trigonal InSiO3 in No. 162, vacant silicon site (Va_Si) by HSE (remark: further charges may be stable) => (1+/0) donor level above the valence band 0.39 eV, donor ionization energy (1+/0) 3.96 eV, acceptor ionization energy (0/1-) 0.91 eV, (0/1-) acceptor level below the conduction band 3.44 eV, (1-/2-) double acceptor level above the valence band 1.87 eV, (1-/2-) double acceptor level below the conduction band 2.48 eV
Ge (germanium), complex of a substitutional aluminum dopant and a substitutional sulfur dopant (Al_Ge–S_Ge) by HSE => Eb for Fermi level at the valence band maximum (> 0 is attractive) 1.17 eV, Eb for Fermi level in the middle of the gap (> 0 is attractive) 1.08 eV, Eb for Fermi level at the conduction band minimum (> 0 is attractive) 0.77 eV, Eb for neutral pair from neutral constituents (> 0 is attractive) 1.38 eV
monoclinic In7GaO12 in No. 15, oxygen vacancy (Va_O) diffusion, ion charge: -2, path: the easiest by HSE06 on a learned potential's paths => barrier height for migration 0.99 eV
m-zirconium(IV) oxide, complex of chlorine incorporated on the oxygen sublattice and nitrogen incorporated on the oxygen sublattice (Cl_O–N_O) by HSE (remark: Cl_O–N_O(+5) may not be converged) => Eb for Cl_O^1+ + N_O^4+ -> (Cl_O–N_O)^5+ (> 0 is attractive) 0.05 eV
M'-type yttrium orthotantalate, zirconium incorporated on the yttrium sublattice (Zr_Y) by r2SCAN with HSE06 band edges => (1+/0) donor level above the valence band 4.77 eV, donor ionization energy (1+/0) 0.90 eV
SrTiO3 in P4mm, Ti vacancy by HSE (remark: further charges may be stable; By its imaginary polar vibration the perfect crystal would distort at 0 K, and these numbers are for the undistorted form) => (2+/0) transition level above the valence band 1.03 eV, (2+/0) transition level below the conduction band 2.33 eV, (0/4-) transition level above the valence band 1.11 eV, (0/4-) transition level below the conduction band 2.24 eV
orthorhombic SrCaZnSb2(010) surface in No. 36, Sr termination above Sb, from the bulk band edges by HSE => EA 2.09 eV
MgBe2Se3 in Cc, (33-1) surface, ending in Se over MgBe2Se, from the bulk band edges by HSE => EA 2.99 eV